DFT results

TaW3S2Se6 (P-6m2, #187), neutral S-on-Se antisite defect (site 2 of 3), 48-atom cell, from the pure elements by DFT (r2SCAN) (remark: doubtful: it includes the strain energy of another functional's geometry) -> E_f -0.47 eV
La5Ag2Sb (I4/mcm, #140), neutral interstitial N, 32-atom cell, from the pure elements by PET-OMat-S (machine-learned potential) -> E_f -2.85 eV